DFT results

formula; space group; functional; Re 5d electron count per atom (filled states); normalized first moment of the occupied Re 5d projected density of states about the VBM [eV]; Cl 3p electron count per atom (filled states); normalized first moment of the occupied Cl 3p projected density of states about the VBM [eV]; F 2p electron count per atom (filled states); normalized first moment of the occupied F 2p projected density of states about the VBM [eV]
ReClF3; P-1; r2SCAN+rVV10; 4.5; -3.80; 5.1; -2.44; 5.5; -4.29